First-principles data

wurtzite GaN doped with 8.33% Lu on the cation sites ((0001) film, in-plane biaxial strain +1%, a single quasi-random Ga44Lu4N48 configuration) was studied in r²SCAN+rVV10 (remark: not checked against measurements), where its ε_11^S (static, ⊥ c) equals 10.11 and its static dielectric constant parallel to c at constant strain, ε_∥^S equals 11.37.
The Va_O-Va_O complex in monoclinic gallium sesquioxide (most stable configuration of each charge state) was studied in HSE (remark: its two charges lie on unlike sites or axes; not checked against measurements), where its transition level ε(0/2+) measured from the VBM equals 2.96 eV, its pressure dependence of the (+2/0) level above E_V, d(E_T − E_V)/dP equals -15 meV/GPa and its pressure coefficient of the (+2/0) transition level relative to the conduction band, as depth below the CBM equals 62 meV/GPa.
Within ωB97M-V//ωB97X-D3(BJ), gaseous CaH (name: calcium monohydride) is found to have an energy change on structural relaxation of the cation after vertical ionization of -0.05 eV and a ΔE_relax (anion, neutral geometry → anion geometry) of -0.03 eV.
The reaction Li(CH3CN)* + F* → Li vacancy + LiF(CH3CN)(g) at a top Li atom (originally bonded to 5 F) on LiF(100) slab (in-plane supercell area: 1.18 nm2) was studied in rev-vdW-DF2//r²SCAN+rVV10 (remark: not checked against measurements), where its desorption energy of the volatile etch product equals 3.22 eV.
initially bare Al(111), after adsorbing 21.8 H per nm² (0.83 nm² cell) was studied in r²SCAN+rVV10 (remark: a rebuilt layer, which a real surface needn't reach), where its avg. Bader partial charge prior to modification, surface Al binding 1 added H equals 0.01 e, its mean net atomic charge (Bader) after modification, surface Al with 1 added H neighbours equals 0.44 e, its pre-modification average Al–Al back-bond distance (bonds that remain unbroken) at surface Al sites that bind 1 added H equals 2.834 Å and its average length of the unbroken Al–Al back bonds after surface modification, for surface Al atoms with 1 added H attached equals 2.828 Å.
Within transition-state theory on rev-vdW-DF2//r²SCAN+rVV10, tetrakis(tert-butoxo)hafnium adsorbed on a full inhibitor layer of acetic acid (bound by AcOH + OH* → C2H3O2* + H2O; 3.4 per nm²), less one molecule per cell, on a-SiO2 (4.1 OH/nm²) (surface cell area 1.45 nm², p = 10 Pa) (remark: not checked against measurements; one patch of a glass that a learned potential made; the slab has a lower form; with estimated vibrations) is found to have a log10 of the fractional coverage of physisorbed or chemisorbed intact molecules in equilibrium with the gas at 250 °C, not counting reactions of -10.6.
Within r²SCAN + Boltzmann transport, single Al atom adsorbed on the fcc Rh(100) surface in each periodic cell (slab cell with in-plane area A = 116 Å^2) (remark: this method missed its lab check) is found to have a surface diffuseness 1 − p (0 = fully specular) of 0.484, a (ρ − ρ_bulk)·d per surface of a thick film of 3.22 μΩ cm nm, a diffuse surface scattering cross section per defect of 8.7 Å² and an increase in ρt over the clean surface, normalized to 1 defect per nm² of 0.58 μΩ cm nm.
The point defect Cu_i in alpha-aluminum(III) oxide (R-3c, rhombohedral) (most stable configuration of each charge state) was studied in HSE (remark: the supercell may bias an open shell's anisotropy; not checked against measurements), where its formation energy change ΔE_form at the VBM for defect charge +3 and a -1.5% hydrostatic change in cell volume equals 350 meV, its formation energy change ΔE_form at the VBM for defect charge +3 and a +1.5% hydrostatic change in cell volume equals -340 meV, its E_form(ε_biax = -2%) − E_form(ε_biax = 0), (001) plane, q = +3, E_F = E_V equals 561 meV, its E_form(ε_biax = +2%) − E_form(ε_biax = 0), (001) plane, q = +3, E_F = E_V equals 131 meV, its formation enthalpy change of the defect in charge state +3 with uniaxial loading along [100] to -1% strain, preferred orientation, Fermi energy at the valence-band edge equals 98 meV and its formation enthalpy change of the defect in charge state +3 with uniaxial loading along [100] to +1% strain, preferred orientation, Fermi energy at the valence-band edge equals 22 meV.
Within ωB97M-V//r²SCAN+rVV10 with a CCSD(T) cluster correction, the reaction Cl* + H* → HCl(g) (recombinative desorption) with one atom from each of two neighbouring top atoms that aren't dimerised (SiH-Cl and SiH-H) on Si(001)-2×1, otherwise covered with H, at −1.5% in-plane strain (2.29 nm² simulation cell) (remark: r2SCAN+rVV10 missed its lab check on barriers; a lower path may exist) is found to have an activation energy E_a of 2.33 eV and a reverse barrier height with respect to the products in their adsorbed state of 1.58 eV.
Within r²SCAN, interstitial Na in zinc-blende InP (F-43m) (in the lowest form on its migration path) (remark: this method missed its lab check) is found to have a triply degenerate eigenvalue of the elastic dipole tensor (q = +1, E_F = E_v, > 0 for dilatation of the crystal) of 7.2 eV.
Within transition-state theory on rev-vdW-DF2//r²SCAN+rVV10, the reaction [C5H7O2]* + MoCl5 → Cl* + [C5H7O2]MoCl4* at a full inhibitor layer of acetylacetone (enol) (bound by Hacac → C5H7O2* + ½ H2; 3.4 per nm²) on clean TiN(100) surface (surface cell area 1.78 nm², p = 10 Pa) (remark: not checked against measurements; each molecule is taken to wait as the bound ion; from a constrained structure, not a true saddle; other bonds change too; the adsorbed precursor is ionized, so this holds only at about one per cell; the product can fall back, so it assumes a further step that takes 1 s; with estimated vibrations) is found to have a log10 of the net rate per site in s⁻¹ at 250 °C, for this reaction in the absence of competing ones of -12.4, a log10 of the net rate per site in s⁻¹ at 400 °C, for this reaction in the absence of competing ones of -8.9 and a log10 of the net rate per site in s⁻¹ at 550 °C, for this reaction in the absence of competing ones of -9.6.
Within rev-vdW-DF2, CH2CHCCH adsorbed on the Mo (321) facet (remark: this method missed its lab check) is found to have an adsorption energy E_ads (negative = bound) of -5.03 eV and a ΔE_form (ref. CH4(g) and H2(g)) of 1.87 eV.
An In atom (with a share of the trapped electrons; neighbours O at 2.12, 2.12, 2.17 and 2.31 Å; nearest metal Ga at 2.56 Å; 1.72 Å from the defect) at an O vacancy (charge 0; the missing O was bonded to 1 In, 2 Ga and 1 Zn; nearest metals Ga at 1.6 Å, In at 1.7 Å, Ga at 2.1 Å, Zn at 2.5 Å and Zn at 3.6 Å) in amorphous mixed oxide of indium, gallium and zinc in the atomic proportions 1:2:1 was studied in r²SCAN ΔSCF (remark: not checked against measurements; a learned potential made the glass), where its In 3d binding energy relative to the average for indium in the defect-free film equals -0.73 eV.
the gas-phase dissociation Ni(CO)(PH3)⁺ → Ni(CO) + PH3⁺ was studied in ωB97M-V//ωB97X-D3(BJ) (remark: not checked against measurements; unsure, as CCSD(T) disagrees; the double hybrid and the other functionals disagree), where its ΔE_diss(0 K) equals 4.86 eV.
Within r²SCAN+rVV10, the etch step *CoCl + *Cl → CoCl2(g) (the Co is an adatom, and takes Cl from the terrace) on Co(0001) with 1.2×10¹⁴ cm⁻² Cl adsorbed on the terrace (in-plane supercell area: 0.84 nm2) is found to have a zero-point vibrational energy correction to the activation barrier of -0.02 eV.
The removal of one surface atom as H2O(g) on fluorinated wurtzite ZnO(0001) surface with 5.6 bridging F atoms per nm², following uptake of 1.8 HF molecules per nm² (in-plane supercell area: 1.08 nm2) was studied in r²SCAN+rVV10 (remark: not checked against measurements; a rebuilt layer, which a real surface needn't reach; an upper bound; the polar slab has an unscreened field), where its removal energy at the easiest site found, with any ligands taken from the surface equals 2.21 eV.
rutile TiO2 with 2 Al for Ti and 1 O vacancy in 8 formula units (lowest arrangement found, (001) film at -2% biaxial strain, space group Cm, the ideal rutile cell's axes a ≤ b) was studied in PBEsol on r²SCAN+rVV10 geometries (remark: this method missed its lab check), where its ion-clamped dielectric constant in the a direction equals 5.73, its high-frequency dielectric constant along b equals 5.73 and its optical permittivity ε_∞ along c equals 6.53.
the product complex of the gas-phase protolysis Cu(dmap)2 + HCl → Cu(dmap)Cl + Hdmap (doublet; Hdmap: 1-dimethylamino-2-propanol, dmap: 1-dimethylamino-2-propoxide) was studied in ωB97X-D3(BJ), where its d(H–O) for the bond formed by the reaction equals 0.97 Å and its H-O Mayer bond order (bond formed by the reaction) equals 0.92.
the reaction C2H4* → 2 CH2* on Ni-terminated δ-Ni2Si(100) (axes b < a < c) was studied in RPBE//rev-vdW-DF2 (remark: not checked against measurements), where its energy change of the surface reaction, each species adsorbed on its own equals 1.13 eV.
Within a collision-limit estimate on CCSD(T)//PBE0-D3(BJ) with Lindemann falloff, the gas-phase reaction WO2Br2 → WO2Br + Br (remark: not checked against measurements) is found to have a log10 of the upper-bound rate coefficient in s⁻¹ (300 °C, 100 Pa N2 buffer gas) of -18.5.
gaseous Mo(OMe)4 (name: tetramethoxomolybdenum) was studied in ωB97M-V//ωB97X-D3(BJ) (remark: not checked against measurements; a ground state's spin is unsure), where its adiabatic IP equals 6.22 eV, its EA_ad equals 0.88 eV and its vertical detachment energy of the anion equals 2.34 eV.
gaseous BaS⁺ (doublet, cation of: barium monosulfide) was studied in ωB97X-D3(BJ), where its charge on the Ba atom from Hirshfeld population analysis (HPA) equals 1.29 e, its charge on the S atom from Hirshfeld population analysis (HPA) equals -0.29 e, its spin population (Hirshfeld) of the barium atom equals 0.09 and its spin population (Hirshfeld) of the sulfur atom equals 0.92.
Within DD-PBE0 on HSE06 geometries, the point defect Al_N in AlN (aluminium nitride) (charge +3, spin 1/2, about C1 symmetry, nucleus: Al with 3 N at 1.79 to 1.94 Å and 1 Al at 2.31 Å, 2.31 Å from the atom with the most spin) (remark: this charge is never the stable one) is found to have a quadrupole coupling constant C_Q(²⁷Al) of -19.1 MHz and a net spin within the atom's Voronoi cell of 0.180 electrons.
Within r²SCAN, an O atom (neighbours Ga at 1.83 Å (which has 4 O), Ga at 1.83 Å (3 O), Zn at 2.06 Å (5 O); 3.17 Å from the defect) at an O vacancy (charge +1; the missing O was bonded to 3 Ga; nearest metals Ga at 1.9 Å, Ga at 2.1 Å, Ga at 2.4 Å, Ga at 2.8 Å and Zn at 3.1 Å) in amorphous Ga-Zn-O with Ga:Zn = 2:1 (remark: not checked against measurements; a learned potential made the glass; this form is never the stable one in HSE06) is found to have an oxygen-17 isotropic hyperfine coupling (HFC) of -40.7 MHz, an oxygen-17 principal hyperfine parameter A of smallest magnitude of -30.7 MHz, a ¹⁷O HFC tensor principal value of intermediate magnitude of -31.0 MHz and a ¹⁷O hyperfine tensor eigenvalue of greatest magnitude of -60.4 MHz.